1. Zn8TeSe7 (space group F-43m): derived from HSE06 and from an estimate of the branch point (r2SCAN) shifted height of the branch point above the conduction-band bottom -0.774 eV